CaCu(101) surface (space group Pnma)
functional: r²SCAN+rVV10
work function: 2.61 eV

AgZnGaTe₃ (space group C222₁)
functional: DD-RSH-CAM with spin-orbit coupling
calculated band gap: 1.53 eV

CrB-type NdGa
functional: GGA-PBEsol
bulk modulus: 59 GPa

MoCoP₂(101̄4) surface (space group P6₃/mmc), treated as non-magnetic
functional: GGA-PBEsol
surface energy: 2.00 J/m²

scandium pyrogermanate(100) surface (space group Fd3̄m)
functional: r²SCAN
surface energy: 2.12 J/m²

LaMnSbO₆ (space group P312)
functional: r²SCANh
calculated band gap: 4.08 eV

V₂Al₃ (space group P4/m)
functional: r²SCAN
density: 4.26 g/cm³
cohesive energy: 4.29 eV/atom
states at Fermi level: 0.65 per eV per atom

GaRuO₄(010) surface (space group Cmmm)
functional: r²SCAN
surface energy: 0.43 J/m²

NdGaTe₂(111) surface (space group Cmcm)
functional: r²SCAN+rVV10
work function: 3.50 eV

Ba3Mn2IrO9 (space group R-3m)
functional: r²SCAN
net moment: 0.00 μB per atom

ordered Ba₀.₅Ca₀.₅O₂ (space group P1̄)
functional: r²SCAN
static permittivity: 12.5

post-perovskite ferric oxide(001) surface (space group Cmcm)
functional: r²SCAN+U+rVV10
surface energy: 1.32 J/m²
measured: Fe2O3 (R-3c): mean surface energy 1.357 J/m²

BaAlGeH (space group P3m1)
functional: HSE
calculated band gap: 1.21 eV

LiAgGa₂S₄ (space group I4̄)
functional: r²SCAN+rVV10
bulk modulus: 59 GPa

ZrCuCd(010) surface (space group Cmcm)
functional: r²SCAN
work function: 4.13 eV

Zn₃ScGaO₆ (space group R3m)
functional: HSE
calculated least direct gap: 3.39 eV
density: 5.32 g/cm³
energy above competing phases: 22 meV/atom